DFT results

A sheet of MgBi2Te4 in No. 166 (1 layer thick) was studied in r²SCAN+rVV10, where its directionally averaged hole effective mass (harmonic mean) equals 0.444 m_0.

InGaAl4As6 in No. 8 was studied in r²SCAN, where its directionally averaged hole effective mass (harmonic mean) equals 0.222 m_0.

Li2BaSiSTeSe2 in Cm was studied in HSE12s, where its directionally averaged hole effective mass (harmonic mean) equals 0.653 m_0.

Within HISS+SOC, SrLaCuSe3 in No. 11 (remark: doubtful) is found to have a directionally averaged hole effective mass (harmonic mean) of 0.846 m_0.

K2CaSn2S4 in No. 12 was studied in PBEsol, where its directionally averaged hole effective mass (harmonic mean) equals 0.717 m_0, its arithmetic mean of the Voigt and Reuss shear moduli equals 11.11 GPa, its Hill-averaged Young's modulus equals 28.09 GPa, its Voigt-Reuss-Hill Poisson ratio ν_VRH equals 0.264 and its longitudinal acoustic velocity (polycrystalline average) equals 3.409 km/s.

Zn3Hg4STe6 in No. 8 was studied in r²SCAN (remark: doubtful: the gap is so narrow that the bands may be inverted), where its directionally averaged hole effective mass (harmonic mean) equals 0.068 m_0.

Within r²SCAN, MgCuInTe3 in Cm (remark: doubtful) is found to have a directionally averaged hole effective mass (harmonic mean) of 0.302 m_0.

zinc-blende MgSe in No. 216 was studied in vdW-DF3-opt1, where its directionally averaged hole effective mass (harmonic mean) equals 0.510 m_0.

Within PBEsol, Ca3SnPb2Hg3O6Cl6 in No. 8 is found to have a directionally averaged hole effective mass (harmonic mean) of 0.988 m_0, an arithmetic mean of the Voigt and Reuss shear moduli of 17.62 GPa, a Hill-averaged Young's modulus of 47.02 GPa, a highest Gamma-point phonon wavenumber of the calculated cell of 597.7 cm-1, an energy relative to the composition-weighted average of CaPbHgO2Cl2 and CaSnHgO2Cl2 in their Cm forms of -3.165 meV atom⁻¹ and a Voigt-Reuss-Hill Poisson ratio ν_VRH of 0.334.

Cs4HF2Br in No. 47 was studied in PBEsol, where its directionally averaged hole effective mass (harmonic mean) equals 1.181 m_0 and its highest Gamma-point phonon wavenumber of the calculated cell equals 680.2 cm-1.

GeBi2Se4 in R3m was studied in r²SCAN+rVV10, where its directionally averaged hole effective mass (harmonic mean) equals 0.469 m_0.

HgZn2S3 in No. 43 was studied in BEEF-vdW, where its directionally averaged hole effective mass (harmonic mean) equals 0.324 m_0.

Within HSE06, Mo2OsTe4 in No. 2 is found to have a directionally averaged hole effective mass (harmonic mean) of 0.464 m_0.

AgAl4InSe8 in P-42m was studied in r²SCAN, where its directionally averaged hole effective mass (harmonic mean) equals 0.885 m_0, its arithmetic mean of the Voigt and Reuss shear moduli equals 18.23 GPa, its Hill-averaged Young's modulus equals 47.17 GPa, its elastic tensor component C11 equals 63.44 GPa, its elastic tensor component C12 equals 45.19 GPa and its elastic tensor component C13 equals 24.40 GPa.

BaSr2Bi2 in No. 164 was studied in LDA, where its directionally averaged hole effective mass (harmonic mean) equals 0.146 m_0 and its energy relative to the composition-weighted average of Sr3Bi2 and Ba3Bi2 in their P-3m1 forms equals -8.470 meV atom⁻¹.

Within PBEsol, Al2SiGeO6 in P31m is found to have a directionally averaged hole effective mass (harmonic mean) of 0.752 m_0, an arithmetic mean of the Voigt and Reuss shear moduli of 79.13 GPa, a Hill-averaged Young's modulus of 200.6 GPa, a highest Gamma-point phonon wavenumber of the calculated cell of 862.6 cm-1, an energy relative to the composition-weighted average of AlGeO3 and AlSiO3 in their P-31m forms of -11.49 meV atom⁻¹ and a Voigt-Reuss-Hill Poisson ratio ν_VRH of 0.267.

Within HSE06, PdSeO3 in No. 12 (remark: doubtful: differences from other cells or methods may come from unequal k-meshes, smearings or other settings) is found to have a directionally averaged hole effective mass (harmonic mean) of 2.569 m_0.

Within TPSS, Cs2HfBr5I in No. 107 is found to have a directionally averaged hole effective mass (harmonic mean) of 0.970 m_0.

BiInSe3 in Pnma was studied in r²SCAN, where its directionally averaged hole effective mass (harmonic mean) equals 1.364 m_0.

Ag4TaNb3O12 in No. 229 was studied in PBEsol, where its directionally averaged hole effective mass (harmonic mean) equals 1.637 m_0, its arithmetic mean of the Voigt and Reuss shear moduli equals 84.93 GPa, its Hill-averaged Young's modulus equals 224.8 GPa, its highest Gamma-point phonon wavenumber of the calculated cell equals 903.5 cm-1, its Voigt-Reuss-Hill Poisson ratio ν_VRH equals 0.323 and its longitudinal acoustic velocity (polycrystalline average) equals 6.679 km/s.

Within LDA, a sheet of AlPSe3 in No. 146 (1 layer thick) is found to have a directionally averaged hole effective mass (harmonic mean) of 0.333 m_0.

Within HSE06, Rb2ZrCl4Br2 in No. 12 (remark: doubtful) is found to have a directionally averaged hole effective mass (harmonic mean) of 2.832 m_0.

Within HSE06+D3(BJ), HgVO3 in P-1 (remark: doubtful) is found to have a directionally averaged hole effective mass (harmonic mean) of 0.832 m_0.

Within PBEsol, Ba2AuP in No. 225 is found to have a directionally averaged hole effective mass (harmonic mean) of 0.214 m_0, an arithmetic mean of the Voigt and Reuss shear moduli of 24.94 GPa, a Hill-averaged Young's modulus of 62.86 GPa, an elastic tensor component C11 of 83.79 GPa and an elastic tensor component C12 of 23.67 GPa.

A sheet of PtS2 in No. 166 (1 layer thick) was studied in r²SCAN+D3(BJ) (remark: doubtful), where its directionally averaged hole effective mass (harmonic mean) equals 1.541 m_0.

Sr3GeO in Imma was studied in OFR2, where its directionally averaged hole effective mass (harmonic mean) equals 0.128 m_0.

Rb2CaH4 in No. 139 was studied in HSE06, where its directionally averaged hole effective mass (harmonic mean) equals 1.670 m_0.

RaCa2Sb2 in P-3m1 was studied in r²SCAN, where its directionally averaged hole effective mass (harmonic mean) equals 0.575 m_0.

Within HSE06, CsLiSeO4 in F-43m (remark: doubtful) is found to have a directionally averaged hole effective mass (harmonic mean) of 2.801 m_0.

A sheet of NiV2F12 in No. 2 (2L) was studied in rVV10 (remark: doubtful), where its directionally averaged hole effective mass (harmonic mean) equals 8.056 m_0.

Y4N2S2Se in No. 12 was studied in AM05, where its directionally averaged hole effective mass (harmonic mean) equals 0.610 m_0.

Within LAK, HfTi2SiO8 in Imm2 is found to have a directionally averaged hole effective mass (harmonic mean) of 1.892 m_0.